Compound  Symmetry  Case  Method  Remark  Result
Zr2Co2Sn  P4/mbm  (100) surface, 7.1 Å film  HSEsol  -  computed band gap 0.00 eV
GaGe2Bi  -  (110) film, approx. thickness 8 Å, Sn instead of the outermost Bi  DFT-HSE06  -  computed band gap 0.00 eV
Sc4Au3Sn  R-3m  Ge substituting for Sn, 1 in 4  MS-B86bl  -  density of states within about 0.4 eV of the Fermi level 0.658 states/eV per atom
ordered AlAs0.75Sb0.25  Cm  Si incorporated on the As sublattice (SiAs) (site 3 of 4), 1-in-12 replacement  DFT-r2SCAN  -  substitution energy 2.11 eV
ZnGd2O4  C2/m  neutral vacancy on the O sublattice (VO) (site 3 of 4), supercell of 28 atoms  DFT-r2SCAN  -  net spin moment of the cell 56 μB; largest spin moment on one atom 6.919 μB
Ni3Sn-type InTi3(10-10) slab  -  15.2 Å thick film  DFT-PBEsol  -  density of states within about 0.2 eV of the Fermi level 1.253 states/eV per atom
GaZnMn4C2  P-6m2  -  DFT-PBEsol  -  density of states within about 0.2 eV of the Fermi level 0.572 states/eV per atom; spin polarisation near the Fermi level -22.69 %; shear modulus (Hill average) 97.62 GPa; Young's modulus (Hill average) 248.1 GPa; elastic constant C11 304.9 GPa; elastic constant C12 115.9 GPa
ordered InAs0.25Sb0.75  C2/m  -  DFT-PBEsol  -  energy of formation -0.01 eV/atom
ordered ZnTe0.75Se0.25  I4mm  -  r2SCAN+rVV10  -  energy of formation -0.45 eV/atom
Cu3Sb  R-3m  -  DFT-r2SCAN  -  lattice constant a 5.482 Å; lattice constant c 6.654 Å; density 8.985 g/cm³; mean distance to the nearest neighbour 2.725 Å; mean distance from Sb to its 12 nearest neighbours 2.733 Å
Ta3B2  P4/mbm  Zn incorporated on the Ta sublattice (ZnTa) (6-fold site), 1-in-18 replacement  DFT-HSE06  -  density of states within about 0.4 eV of the Fermi level 0.259 states/eV per atom
TiTa5Ni2  P-4m2  -  DFT-PBEsol  -  bulk modulus 208 GPa
Ti3Si5C8  P3m1  P substituting for Si (site 1 of 5), 5% P  DFT-PBEsol  doubtful: the moment doesn't fit the electron count, so bands are partly filled on this k-mesh  net spin moment of the cell 0.637 μB; largest spin moment on one atom 0.040 μB
hexagonal ZnSe  -  Mn incorporated on the Zn sublattice (MnZn), 1-in-18 replacement  r2SCAN+rVV10  -  net spin moment of the cell 5 μB; largest spin moment on one atom 4.395 μB
MnAu4Al2  I4/mmm  Mg substituting for Mn, 1 in 4  PET-OMat-S (machine-learned potential)  -  substitution energy -0.85 eV
PdRuSc2  P4/mmm  -  DFT-r2SCAN  -  lattice constant a 3.254 Å; lattice constant c 6.419 Å